Computed values

r2SCAN meta-GGA predicts that clausthalite (PbSe) (at 1 GPa) has a lattice constant a of 6.141 Å, a density of 8.209 g/cm³, a mean distance to the nearest neighbour of 3.070 Å, a shortest distance from Pb to its first shell of neighbours of 3.070 Å, a longest distance from Pb to its first shell of neighbours of 3.070 Å and a change in volume of -1.825 %. In the lab, PbSe (cubic, Fm-3m) at ambient pressure shows a = 6.14 Å. In the lab, PbSe (rock salt, Fm-3m) at ambient pressure shows a density of 8.26 g/cm³.